Computed values

Formula, Space group, System, expt., Method, Remark, Result
SrCa5O6, #12, -, -, r2SCAN+D4, -, mean clamped-ion dielectric constant 3.526; long-wavelength index of refraction (isotropic average) 1.878
Cd2GeSiAs4, #82, -, -, r2SCAN, doubtful, mean clamped-ion dielectric constant 12.85; long-wavelength index of refraction (isotropic average) 3.585
InGaAl4P2As4, #8, -, -, r2SCAN+D3(BJ)-ATM, -, mean clamped-ion dielectric constant 8.760; long-wavelength index of refraction (isotropic average) 2.960
Be2ZnCdSe4, #7, -, -, PBEsol, -, mean clamped-ion dielectric constant 6.801; long-wavelength index of refraction (isotropic average) 2.608
AlPS2Se2, #1, -, -, N12, -, mean clamped-ion dielectric constant 5.545; long-wavelength index of refraction (isotropic average) 2.355
Mg3PBr3, Pm, on the lattice of Mg3PCl3, -, PBEsol+D3(BJ), -, mean clamped-ion dielectric constant 4.034; long-wavelength index of refraction (isotropic average) 2.009
Cs2SbO3F, #107, -, -, r2SCAN+D3(BJ), -, mean clamped-ion dielectric constant 3.478; long-wavelength index of refraction (isotropic average) 1.865; ne − no -0.159
SrHOI, P63mc, at 1.5 GPa, -, LDA, -, mean clamped-ion dielectric constant 3.625; long-wavelength index of refraction (isotropic average) 1.904; ne − no -0.015
Rh2O3(II)-type indium(III) oxide, -, "+4.5% biaxial strain in the (001) plane, other dimensions held", "unstrained In2O3 (bixbyite, Ia-3): electronic permittivity 4.6; unstrained In2O3 (cubic, Tl2O3 type, Ia-3): refractive index 2.08 (at 589.3 nm)", r2SCAN, doubtful, mean clamped-ion dielectric constant 5.234; long-wavelength index of refraction (isotropic average) 2.288
Sn2SeS3, #166, -, -, r2SCAN, doubtful, mean clamped-ion dielectric constant 6.845; long-wavelength index of refraction (isotropic average) 2.616
NbIrPb, #216, -, -, PBEsol, doubtful, mean clamped-ion dielectric constant 24.02; long-wavelength index of refraction (isotropic average) 4.901
TlIn4IBr4, #44, -, -, PBEsol, doubtful, mean clamped-ion dielectric constant 7.281; long-wavelength index of refraction (isotropic average) 2.698